Simulation summary

[r²SCAN] low-density amorphous InGaZnO4 (5.53 g/cm³), Ga atom (bonded to 4 O; to 5 O without the defect; 2.24 Å from the defect) at an O vacancy (charge +2; the missing O was bonded to 2 Ga and 3 Zn; nearest metals Zn at 2.1 Å, Ga at 2.2 Å, Zn at 2.4 Å, Zn at 2.4 Å and Ga at 2.8 Å) (remark: such values missed their lab check; a learned potential made the glass; includes a lasting rearrangement of the glass): NQCC C_Q for Ga-71 = -17.3 MHz, EFG asymmetry parameter η = 0.69